First-principles data

[PBEsol] CaNiGeH [P4/nmm]: average DOS within approximately ±0.4 eV of the Fermi level = 0.372 states/eV per atom
[TPSS] TaNbVN3 [Amm2]: average DOS within approximately ±0.4 eV of the Fermi level = 0.147 states/eV per atom
[PBEsol] WGeSi [I4mm], Sn incorporated on the Ge sublattice (Sn_Ge), site fraction 1/9: average DOS within approximately ±0.4 eV of the Fermi level = 0.202 states/eV per atom
[PBEsol] cadmium oxide (CdO) [Fm-3m]: average DOS within approximately ±0.4 eV of the Fermi level = 0.282 states/eV per atom
[PBE] KNa3 [Fm-3m]: average DOS within approximately ±0.4 eV of the Fermi level = 0.488 states/eV per atom, Voigt–Reuss–Hill shear modulus = 2.52 GPa, aggregate Young's modulus Y (VRH) = 6.75 GPa, Voigt-Reuss-Hill Poisson ratio ν_VRH = 0.339
[SCAN] tantalum molybdenum nitride (TaMo2N3) [Pmm2]: average DOS within approximately ±0.4 eV of the Fermi level = 0.407 states/eV per atom
[LDA] Co2IrAl3 [P-3m1] (remark: doubtful): average DOS within approximately ±0.4 eV of the Fermi level = 0.390 states/eV per atom
[r²SCAN] tungsten molybdenum nitride (W3Mo5N8) [Pm], neutral Mo-site vacancy (V_Mo) (site 4 of 5), 32-atom host supercell: average DOS within approximately ±0.4 eV of the Fermi level = 0.337 states/eV per atom
[PBEsol] InGaPSb [Cm]: average DOS within approximately ±0.4 eV of the Fermi level = 0.097 states/eV per atom, maximum zone-centre vibrational frequency of the computational cell = 315.3 cm^-1
[vdW-DF-C09] InAlAs2 [P-3m1], Sn substituting for As, 25% Sn: average DOS within approximately ±0.4 eV of the Fermi level = 0.335 states/eV per atom
[r²SCAN] iron cobalt nickel boride (Fe2CoNiB4) [Pm], Al incorporated on the B sublattice (Al_B) (next to 2 B, 2 Co, 3 Fe and 2 Ni), x_Al = 25%: average DOS within approximately ±0.4 eV of the Fermi level = 0.404 states/eV per atom, spin polarization around the Fermi energy = -19.34 %, total magnetization of the cell = 3.111 μ_B, largest on-site spin moment = 1.908 μ_B
[PBE+D3] MgGePb2N4 [I-4], In incorporated on the Ge sublattice (In_Ge), site fraction 1/4 (remark: doubtful: the cell isn't fully relaxed): average DOS within approximately ±0.4 eV of the Fermi level = 0.240 states/eV per atom
[GFN1-xTB (tight binding)] Si3C [R-3m], P incorporated on the Si sublattice (P_Si) (next to 3 C), x_P = 16.7%: average DOS within approximately ±0.4 eV of the Fermi level = 0.263 states/eV per atom
[PBE] Li-Au-Sn compound LiAuSn [P63/mmc], Cd incorporated on the Au sublattice (Cd_Au), x_Cd = 16.7%: average DOS within approximately ±0.4 eV of the Fermi level = 0.283 states/eV per atom
[LDA] Ca2VTaO6 [P4/mmm]: average DOS within approximately ±0.4 eV of the Fermi level = 0.274 states/eV per atom, spin polarization around the Fermi energy = 46.21 %, largest on-site spin moment = 1.374 μ_B
[WC] lanthanum telluride (LaTe) [I4/mmm]: average DOS within approximately ±0.4 eV of the Fermi level = 0.619 states/eV per atom